Simulation summary

At the rev-vdW-DF2 level, WZrSe3Te in P3m1, no. 156 shows a ΔH_f of -0.72 eV atom⁻¹.